First-principles data

PBE+D3(BJ) gives AlB7N8 (Cmm2) (-2% uniaxial strain along [001]) an effective mass of electrons of 0.74 mₑ.
DFT (PBEsol) predicts that titanium orthosilicate (Cmmm) has an effective mass of electrons of 0.82 mₑ.
DFT (PBE) gives LuH<sub>3</sub>O<sub>3</sub> (P6<sub>3</sub>) (+3% isotropic strain within the (11-20) plane) an effective mass of electrons of 0.45 mₑ.
DFT (r2SCAN) gives Sc<sub>2</sub>InAlN<sub>4</sub> (P2/m) an effective mass of electrons of 0.52 mₑ.
DFT (PBEsol) gives Sr<sub>2</sub>ZrSnO<sub>6</sub> (I4/m) (+1% isotropic strain within the (110) plane) (remark: doubtful) an effective mass of electrons of 0.50 mₑ.
DFT (PBE) predicts that HZO (Cmmm) (+0.5% isotropic strain within the (001) plane) (remark: doubtful) has an effective mass of electrons of 0.88 mₑ.
DFT (PBE) predicts that ScTaO4 (Pbcn) has an effective mass of electrons of 0.98 mₑ.
DFT (PBE) predicts that Sc<sub>2</sub>BiFeO<sub>6</sub> (Cm) has an effective mass of electrons of 4.77 mₑ.
RPBE+U gives calcite lutetium borate an effective mass of electrons of 0.48 mₑ.
DFT (LDA) gives 3C-SiC (F-43m) (-1% uniaxial strain along [001]) (remark: doubtful: the result may have an error that comes from the set-up or the analysis) an effective mass of electrons of 0.30 mₑ. Experiment gives unstrained SiC (cubic, F-43m) an electron mass of 0.345 m_e (average mass at X valley).
TASK gives MgZnSSe (P3m1) (+3% biaxial strain in the (0001) plane) an effective mass of electrons of 0.25 mₑ.
DFT (PBEsol) gives In<sub>2</sub>GeSiO<sub>7</sub> (Cm) an effective mass of electrons of 0.29 mₑ.
rev-vdW-DF2 predicts that SnGeS4 (P-3m1) has an effective mass of electrons of 0.39 mₑ.
DFT (r2SCAN) predicts that Sr2TiSnO6 (Amm2) (on the lattice of Ba2TiSnO6) has an effective mass of electrons of 0.53 mₑ.
DFT (r2SCAN) predicts that Ga<sub>5</sub>P<sub>3</sub>As<sub>2</sub> (Imm2) (remark: doubtful) has an effective mass of electrons of 0.19 mₑ.
DFT (r2SCAN) predicts that YScAl<sub>4</sub>N<sub>6</sub> (Cm) (+1.5% biaxial strain parallel to (001), zero out-of-plane strain) has an effective mass of electrons of 0.46 mₑ.
DFT (PBE) predicts that W<sub>4</sub>Se<sub>7</sub>Te (P3m1) (-3% isotropic strain within the (0001) plane) has an effective mass of electrons of 0.40 mₑ.
LAK gives ScB<sub>2</sub>N<sub>3</sub> (Fmm2) an effective mass of electrons of 0.56 mₑ.
DFT (PBE) predicts that Ge<sub>3</sub>Si<sub>3</sub>N<sub>8</sub> (C2) (strained +1.5% in shear between [010] and [001]) has an effective mass of electrons of 0.40 mₑ.
PBE+U gives ScBi<sub>2</sub>FeO<sub>6</sub> (R3) (-2% isotropic strain within the (0001) plane) (remark: doubtful) an effective mass of electrons of 4.15 mₑ.
DFT (PBE) gives SnCdSSe (R3m) an effective mass of electrons of 0.51 mₑ.
DFT (r2SCAN) predicts that ZrGeSiO<sub>6</sub> (P2) has an effective mass of electrons of 0.69 mₑ.
PBEsol+D3(BJ) gives Al<sub>3</sub>B<sub>5</sub>N<sub>8</sub> (Cm) (+2% strain along the [100] axis, no transverse cell relaxation) an effective mass of electrons of 0.41 mₑ.
DFT (PBEsol) predicts that SrZnAsF (P4/nmm) has an effective mass of electrons of 0.22 mₑ.
DFT (LDA) gives Ge<sub>3</sub>Si<sub>5</sub> (Cm) an effective mass of electrons of 0.26 mₑ.
rev-vdW-DF2 predicts that Ga<sub>4</sub>Se<sub>3</sub>S (P3m1) (-1.5% isotropic strain within the (0001) plane) has an effective mass of electrons of 0.17 mₑ.
rVV10 predicts that AlB<sub>3</sub>N<sub>4</sub> (C2/m) (-0.5% isotropic strain within the (001) plane) (remark: doubtful: the cell may not be fully relaxed) has an effective mass of electrons of 0.81 mₑ.
DFT (LDA) gives ScInGa<sub>2</sub>O<sub>6</sub> (P-3m1) an effective mass of electrons of 0.30 mₑ.
SCAN predicts that LaYAl<sub>2</sub>O<sub>6</sub> (I-42m) has an effective mass of electrons of 0.63 mₑ.
DFT (LDA) predicts that SrPbTiSnO<sub>6</sub> (Pmm2) (remark: doubtful) has an effective mass of electrons of 1.57 mₑ.
DFT (r2SCAN) predicts that La2ScAlO6 (C2/m) (+3% biaxial strain in the (100) plane, other dimensions held) has an effective mass of electrons of 0.98 mₑ.
DFT (PBE) predicts that Cd3Pb2Se4Te (Cm) has an effective mass of electrons of 0.30 mₑ.